Calculated properties

Formula, Symmetry, Case, Functional, E_surf [J/m2]
Co3 Cu2 Ni1, C2/m, "(100) slab, 4.1 Å thick film", DFT (LDA), 2.72